First-principles data

[r²SCAN] ScZrInGa in #99: occupation n_3d per Sc atom = 1.9, E_F-referenced center of mass of the occupied Sc 3d partial DOS = -1.52 eV, occupation n_4d per Zr atom = 3.1, E_F-referenced center of mass of the occupied Zr 4d partial DOS = -1.70 eV, occupation n_5s per In atom = 1.1, E_F-referenced center of mass of the occupied In 5s partial DOS = -6.04 eV
[r²SCAN] La6AgGa5 in Immm: occupation n_5d per La atom = 2.2, E_F-referenced center of mass of the occupied La 5d partial DOS = -1.85 eV, occupation n_4f per La atom = 0.2, E_F-referenced center of mass of the occupied La 4f partial DOS = -1.01 eV, occupation n_4d per Ag atom = 9.7, E_F-referenced center of mass of the occupied Ag 4d partial DOS = -4.85 eV
[r²SCAN] Ba2PdZn4Ge3 in #115: occupation n_4s per Ge atom = 1.7, E_F-referenced center of mass of the occupied Ge 4s partial DOS = -8.37 eV, occupation n_4p per Ge atom = 4.0, E_F-referenced center of mass of the occupied Ge 4p partial DOS = -2.45 eV
[r²SCAN] CrFeRu2 in #38: occupation n_3d per Cr atom = 5.0, E_F-referenced center of mass of the occupied Cr 3d partial DOS = -2.41 eV, occupation n_3d per Fe atom = 6.6, E_F-referenced center of mass of the occupied Fe 3d partial DOS = -3.21 eV, occupation n_4d per Ru atom = 7.3, E_F-referenced center of mass of the occupied Ru 4d partial DOS = -2.90 eV
[r²SCAN] La3AsO3 in R-3: occupation n_5d per La atom = 1.4, lanthanum 5d band centre (filled states only, valence band top at zero) = -3.21 eV, occupation n_4f per La atom = 0.2, lanthanum 4f band centre (filled states only, valence band top at zero) = -2.49 eV, occupation n_4s per As atom = 1.6, arsenic 4s band centre (filled states only, valence band top at zero) = -8.96 eV
[r²SCAN+rVV10] C14H10N2O4S in P-1: occupation n_2p per C atom = 2.8, carbon 2p band centre (filled states only, valence band top at zero) = -4.63 eV, occupation n_1s per H atom = 0.7, hydrogen 1s band centre (filled states only, valence band top at zero) = -5.82 eV, occupation n_2p per O atom = 4.6, oxygen 2p band centre (filled states only, valence band top at zero) = -3.74 eV
[r²SCAN] AuZn3 in #194: occupation n_5d per Au atom = 9.7, E_F-referenced center of mass of the occupied Au 5d partial DOS = -5.61 eV, occupation n_3d per Zn atom = 10, E_F-referenced center of mass of the occupied Zn 3d partial DOS = -7.71 eV
[r²SCAN] Sr2Au5Ge in #107: occupation n_5d per Au atom = 9.8, E_F-referenced center of mass of the occupied Au 5d partial DOS = -4.62 eV, occupation n_4s per Ge atom = 1.6, E_F-referenced center of mass of the occupied Ge 4s partial DOS = -9.14 eV, occupation n_4p per Ge atom = 3.3, E_F-referenced center of mass of the occupied Ge 4p partial DOS = -3.69 eV
[r²SCAN+rVV10] YBi3O4Cl4 in Pmm2: occupation n_4d per Y atom = 1.2, yttrium 4d band centre (filled states only, valence band top at zero) = -2.62 eV, occupation n_6s per Bi atom = 1.8, bismuth 6s band centre (filled states only, valence band top at zero) = -8.03 eV, occupation n_6p per Bi atom = 1.3, bismuth 6p band centre (filled states only, valence band top at zero) = -3.37 eV
[r²SCAN] V12Si3As in #47: occupation n_3d per V atom = 4.0, E_F-referenced center of mass of the occupied V 3d partial DOS = -1.53 eV, occupation n_3p per Si atom = 3.2, E_F-referenced center of mass of the occupied Si 3p partial DOS = -3.50 eV, occupation n_4s per As atom = 1.5, E_F-referenced center of mass of the occupied As 4s partial DOS = -12.54 eV
[r²SCAN+U] CaZnMn3Si5O15 in #2: occupation n_2p per O atom = 5.2, oxygen 2p band centre (filled states only, valence band top at zero) = -4.19 eV
[r²SCAN] La2RhSn8 in #123: occupation n_5s per Sn atom = 1.5, E_F-referenced center of mass of the occupied Sn 5s partial DOS = -7.32 eV, occupation n_5p per Sn atom = 2.4, E_F-referenced center of mass of the occupied Sn 5p partial DOS = -3.16 eV
[r²SCAN] BaAlRuO6 in #149: occupation n_2p per O atom = 4.9, oxygen 2p band centre (filled states only, valence band top at zero) = -2.76 eV
[r²SCAN+U] CuSO4 in P-1: occupation n_3d per Cu atom = 9.2, copper 3d band centre (filled states only, valence band top at zero) = -3.44 eV, occupation n_3p per S atom = 1.2, sulfur 3p band centre (filled states only, valence band top at zero) = -6.57 eV, occupation n_2p per O atom = 4.9, oxygen 2p band centre (filled states only, valence band top at zero) = -3.34 eV
[r²SCAN] Sc2InSb in #119: occupation n_3d per Sc atom = 1.9, E_F-referenced center of mass of the occupied Sc 3d partial DOS = -1.71 eV, occupation n_5s per In atom = 1.3, E_F-referenced center of mass of the occupied In 5s partial DOS = -5.44 eV, occupation n_5p per In atom = 2.4, E_F-referenced center of mass of the occupied In 5p partial DOS = -2.37 eV
[r²SCAN] Fe3PtSb8 in P2/m: occupation n_3d per Fe atom = 6.9, E_F-referenced center of mass of the occupied Fe 3d partial DOS = -2.07 eV, occupation n_5d per Pt atom = 9.0, E_F-referenced center of mass of the occupied Pt 5d partial DOS = -4.13 eV, occupation n_5s per Sb atom = 1.7, E_F-referenced center of mass of the occupied Sb 5s partial DOS = -9.45 eV
[r²SCAN] Pt5TlAs in #123: occupation n_4s per As atom = 1.6, E_F-referenced center of mass of the occupied As 4s partial DOS = -13.22 eV, occupation n_4p per As atom = 3.4, E_F-referenced center of mass of the occupied As 4p partial DOS = -5.97 eV
[r²SCAN] MnNi9Zn2 in P4/mmm: occupation n_3d per Mn atom = 5.7, E_F-referenced center of mass of the occupied Mn 3d partial DOS = -2.59 eV, occupation n_3d per Ni atom = 8.9, E_F-referenced center of mass of the occupied Ni 3d partial DOS = -1.95 eV, occupation n_3d per Zn atom = 10, E_F-referenced center of mass of the occupied Zn 3d partial DOS = -7.28 eV
[r²SCAN] Y2Ti3O9 in #62: occupation n_4d per Y atom = 1.1, yttrium 4d band centre (filled states only, valence band top at zero) = -2.76 eV, occupation n_3d per Ti atom = 1.9, titanium 3d band centre (filled states only, valence band top at zero) = -3.16 eV, occupation n_2p per O atom = 4.9, oxygen 2p band centre (filled states only, valence band top at zero) = -2.16 eV
[r²SCAN+U] CsCdNpI6 in #5: occupation n_5p per Cs atom = 6.0, cesium 5p band centre (filled states only, valence band top at zero) = -7.92 eV, occupation n_4d per Cd atom = 10, cadmium 4d band centre (filled states only, valence band top at zero) = -8.10 eV, occupation n_6d per Np atom = 1.8, occupation n_5f per Np atom = 4.2
[r²SCAN+rVV10] Tl9CmTe6 in I4/m: occupation n_6s per Tl atom = 1.8, thallium 6s band centre (filled states only, valence band top at zero) = -5.17 eV, occupation n_6p per Tl atom = 1.2, Cm 6d orbital occupancy per atom = 1.9, Cm 5f orbital occupancy per atom = 7.2, ε_5f − E_VBM (Cm, occupied states) = -3.70 eV
[r²SCAN+rVV10] TlU2Se6 in #71: occupation n_4p per Se atom = 4.2, E_F-referenced center of mass of the occupied Se 4p partial DOS = -2.81 eV
[r²SCAN] ThNb3O9 in #11: occupation n_6d per Th atom = 1.3, E_F-referenced center of mass of the occupied Th 6d partial DOS = -6.52 eV, occupation n_5f per Th atom = 0.6, E_F-referenced center of mass of the occupied Th 5f partial DOS = -5.34 eV, occupation n_4d per Nb atom = 2.6, E_F-referenced center of mass of the occupied Nb 4d partial DOS = -6.37 eV
[r²SCAN] Zr3AuN in Pm-3m: occupation n_4d per Zr atom = 2.9, E_F-referenced center of mass of the occupied Zr 4d partial DOS = -2.44 eV, occupation n_5d per Au atom = 9.5, E_F-referenced center of mass of the occupied Au 5d partial DOS = -4.91 eV, occupation n_2p per N atom = 4.1, E_F-referenced center of mass of the occupied N 2p partial DOS = -5.27 eV